First-principles data

At the r2SCAN molecular dynamics level, the recoil ejection of F from the surface of Si(111), with one Cl on each top Si atom, then modified (Cl replaced by F: 5.2 per nm²) (kick along the outward normal to the F atom, which has 1 F-Si bond to the surface and lies 0.45 Å below the highest atom, 1.15 nm² cell at 0 K, one trajectory after a recoil of 6.719 eV) shows an outward z-displacement of F at time 6.86 fs of 0.53 Å, an outward z-displacement of F at time 15.32 fs of 1.06 Å, an outward z-displacement of F at time 24.36 fs of 1.50 Å, an outward z-displacement of F at time 38.51 fs of 2.03 Å and an outward z-displacement of F at time 56.6 fs of 2.56 Å.

According to r2SCAN molecular dynamics, the recoil ejection of F from the surface of Si0.5Ge0.5(100)-(2×1), with one H on each dimer atom, then modified (added HF: 0.8 per nm²) (kick along the outward normal to the F atom, which has 1 F-Si bond to the surface and lies 0.76 Å below the highest atom, 1.22 nm² cell at 0 K, one trajectory after a recoil of 8.212 eV) has an outward z-displacement of F at time 64.56 fs of 3.52 Å and an outward z-displacement of F at time 81.06 fs of 4.04 Å.

According to r2SCAN molecular dynamics, the recoil ejection of F from the surface of fluorinated monoclinic HfO2(001), with 7.6 bridging F per nm² (kick 25° from the outward normal at a random open azimuth to the F atom, which has 2 F-Hf bonds to the surface and is outermost, 1.06 nm² cell at 0 K, one trajectory after a recoil of 9.732 eV) (remark: the fragment may still share charge with the slab where its flight was stopped) has an outward z-displacement of F at time 6.46 fs of 0.57 Å, an outward z-displacement of F at time 12.52 fs of 1.04 Å, an outward z-displacement of F at time 19.29 fs of 1.51 Å, an outward z-displacement of F at time 28.14 fs of 2.05 Å, an outward z-displacement of F at time 37.97 fs of 2.57 Å and an outward z-displacement of F at time 47.07 fs of 3.00 Å.